1. CsK4GeO3(NH)(NH2) [P1]: r2SCAN crystallographic density Dx 3.16 g/cc, decomposition energy (negative if stable) 48 meV per atom, cohesive energy per atom 3.39 eV atom⁻¹